PBEsol ΔSCF on r2SCAN+rVV10 geometries run on bare CoSi2(111), ending in a Si-Co-Si trilayer, surface Si atom (bonded to 3 Co and 2 Si, and to 2 O of the adsorbate; 0.1 Å above the adsorbate-free surface's top heavy atom) beside intact adsorbed O3, coverage 0.91 per nm² (remark: its lab check passed, but had no case like this; at best metastable, as a reacted form is lower) finished: Si 2p3/2 core-level binding energy relative to EF (calibrated against one experimental peak) = 100.43 eV, XPS chemical shift of Si 2p3/2 from the substrate component = 0.85 eV